At the PBEsol ΔSCF on r²SCAN+rVV10 geometries level, a Mo atom (in ClMoO2; bonded to 2 O and Cl, and to As of the surface) of the adsorbed product of the step MoO2Cl2 → MoO2Cl* + Cl* on pristine GaAs (110) facet (adsorption density 0.74 nm⁻²) (remark: its lab check passed, but had no case like this; its calibration, in a metal, may not carry over; the product may have lower forms; less sure, as electrons probably drifted into a level that the hole pulls down; functionals disagree widely; less sure for a transition metal in a compound) shows a Mo 3d5/2 core-level binding energy (CLBE, from the surface's pre-adsorption vacuum level, aligned to one measured peak) of 235.30 eV.

At the LAK ΔSCF on r²SCAN geometries level, a Mo atom (bonded to 3 O at 2.13 to 2.23 Å and 6 Mo at 2.57 to 3.39 Å; in the electrode's outer plane) in a stack of amorphous Al2O3 capacitor with Mo(110) electrodes and 6.2 excess O atoms per nm² (remark: atoms' shifts narrowly missed their lab check; one small model of the interface; the stack has a lower, rebuilt form) shows a Mo 3d5/2 XPS peak position in binding energy (EF = 0, calibrated to one measured peak) of 228.60 eV and a Mo 3d core-level shift (CLS) with respect to the mean line inside the electrode of 0.49 eV.

At the LAK ΔSCF on r²SCAN geometries level, a Mo atom (bonded to 1 O at 2.07 Å and 9 Mo at 2.57 to 3.18 Å; in the electrode's outer plane) in a stack of monoclinic HfO2(010) between Mo(110) electrodes (remark: atoms' shifts narrowly missed their lab check; one small model of the interface) shows a Mo 3d5/2 XPS peak position in binding energy (EF = 0, calibrated to one measured peak) of 228.26 eV and a Mo 3d core-level shift (CLS) with respect to the mean line inside the electrode of 0.08 eV.

At the PBEsol ΔSCF on r²SCAN+rVV10 geometries level, a surface Mo atom (bonded to 10 Mo, and to F of the adsorbate; level with the adsorbate-free surface's top heavy atom; one of 6 alike) beside reacted NF3 (split into N (on Mo) and 3 × F (on Mo)) on clean Mo(110) (adsorption density 0.89 nm⁻²) (remark: its lab check passed, but had no case like this; other products may be lower) shows a BE(Mo 3d5/2) relative to the Fermi edge with single-line experimental calibration of 227.82 eV and a Mo 3d5/2 core-level shift with respect to the substrate line of -0.07 eV.

According to PBEsol ΔSCF on r²SCAN+rVV10 geometries, a Mo atom (in Cl3MoO; bonded to O and 3 Cl, and to 2 Cu of the surface) of the adsorbed product of the step MoOCl4 → MoOCl3* + Cl* on bare Cu(111) (coverage 1.14 per nm²) (remark: its lab check passed, but had no case like this; may be in another magnetic state; its calibration, in a metal, may not carry over; the product may have lower forms; less sure for a transition metal in a compound) has a BE(Mo 3d5/2) relative to the Fermi edge with single-line experimental calibration of 228.71 eV.

According to r²SCAN ΔSCF on r²SCAN+rVV10 geometries, a Mo atom (in ClMoO2; bonded to 2 O and Cl, and to Al of the surface) of the adsorbed product of the step MoO2Cl2 → MoO2Cl* + Cl* on clean Al(111) (adsorption density 0.91 nm⁻²) (remark: its lab check passed, but had no case like this; not fully relaxed in its magnetic state; its calibration, in a metal, may not carry over; the product may have lower forms; less sure for a transition metal in a compound) has a BE(Mo 3d5/2) relative to the Fermi edge with single-line experimental calibration of 228.84 eV.

According to r²SCAN ΔSCF on r²SCAN+rVV10 geometries, a Mo atom (in F5Mo; bonded to 5 F, and to 2 O of the surface) of the adsorbed product of the step MoF6 → MoF5* + F* on bare m-HfO2(-111) surface (adsorption density 0.76 nm⁻²) (remark: its lab check passed, but had no case like this; its calibration, in a metal, may not carry over; the product may have lower forms; less sure, as electrons probably drifted into a level that the hole pulls down; functionals disagree widely; less sure for a transition metal in a compound) has a Mo 3d5/2 core-level binding energy (CLBE, from the surface's pre-adsorption vacuum level, aligned to one measured peak) of 239.21 eV.

At the r²SCAN ΔSCF on r²SCAN+rVV10 geometries level, a Mo atom (in ClMoO2; bonded to 2 O and Cl, and to Ru of the surface) of the adsorbed product of the step MoO2Cl2 → MoO2Cl* + Cl* on clean Ru(0001) (adsorption density 0.99 nm⁻²) (remark: its lab check passed, but had no case like this; its calibration, in a metal, may not carry over; the product may have lower forms; less sure for a transition metal in a compound) shows a BE(Mo 3d5/2) relative to the Fermi edge with single-line experimental calibration of 229.41 eV.

According to r²SCAN ΔSCF on r²SCAN+rVV10 geometries, a Mo atom (in ClMoO2; bonded to 2 O and Cl, and to O of the surface) of the adsorbed product of the step MoO2Cl2 → MoO2Cl* + Cl* on bixbyite In2O3 exposing an adsorbate-free (111) plane (adsorption density 0.56 nm⁻²) (remark: its lab check passed, but had no case like this; its calibration, in a metal, may not carry over; the product may have lower forms; less sure, as electrons probably drifted into a level that the hole pulls down; functionals disagree widely; less sure for a transition metal in a compound) has a Mo 3d5/2 core-level binding energy (CLBE, from the surface's pre-adsorption vacuum level, aligned to one measured peak) of 237.78 eV.

At the r²SCAN ΔSCF on r²SCAN+rVV10 geometries level, a Mo atom (in C8H20MoN3; bonded to 3 N, and to O of the surface) of the adsorbed product of the step O-Mo(NtBu)2(NMe2)* + NH3 → O-Mo(NtBu)2(NH2)* + HNMe2 (earlier: Mo(NtBu)2(NMe2)2 binds at O-H and loses NMe2 as HNMe2) on α-cristobalite SiO2(101) surface with 4.9 single silanol groups per nm² (adsorption density 0.61 nm⁻²) (remark: its lab check passed, but had no case like this; its calibration, in a metal, may not carry over; the product may have lower forms; less sure for a transition metal in a compound) shows a Mo 3d5/2 core-level binding energy (CLBE, from the surface's pre-adsorption vacuum level, aligned to one measured peak) of 236.52 eV.

According to HSE06 ΔSCF on HSE06+D3(BJ) geometries, the mean line of the regular Mo atoms inside the monolayer MoS2 in a stack of h-BN on monolayer MoS2 (remark: one small model of the interface) has a core-level Mo 3d5/2 binding energy (from the valence band maximum of monolayer MoS2, calibrated to one measured line) of 228.30 eV.

According to PBEsol ΔSCF on r²SCAN+rVV10 geometries, a Mo atom (bonded to 4 N, and to N of the surface) of intact adsorbed Mo(NMe2)4 on amorphous Si3N4 with 4.3 NH2 and 4.3 NH per nm² (coverage 0.86 per nm²) (remark: its lab check passed, but had no case like this; one small patch, and a learned potential made the glass; the surface is metastable, as it has a lower form; partly dissociated, with a bond stretched by over 18%; its calibration, in a metal, may not carry over; a bond of the surface opens; less sure for a transition metal in a compound) has a Mo 3d5/2 core-level binding energy (CLBE, from the surface's pre-adsorption vacuum level, aligned to one measured peak) of 233.26 eV.